Computed values

[HSE06] LaRuIn4, slab model of the (001) surface, slab thickness of about 15 Å, surface indexed in the ordered cell (remark: doubtful: the average over energy may be far from the value at the Fermi level itself, and can even change the other way): density of states within about 0.2 eV of the Fermi level = 0.368 states/eV per atom
[vdW-DF3-opt2] PdSe2 [Pa-3]: density of states within about 0.4 eV of the Fermi level = 0.582 states/eV per atom
[r2SCAN] Mg2LaZn4(100) surface [I4/mmm], 10.4 Å thin film: work function = 4.16 eV
[PBEsol] La4GeAs2 [I-42d], Al substituting for As, 1 in 8: substitution energy = 2.80 eV
[HSE06] V4MoIr5(101) surface [P4/mmm], 5.4 Å thin film: density of states within about 0.2 eV of the Fermi level = 0.584 states/eV per atom
[SevenNet-0 (machine-learned potential)] Mg2HfGeO6 [R3]: formation energy = -2.66 eV per atom
[PBEsol] In4GaAs5 [I-4]: volume = 27.0 Å³ per atom
[HSE06] V5Ir [Cmmm], (100) surface, 6.4 Å film: work function = 4.93 eV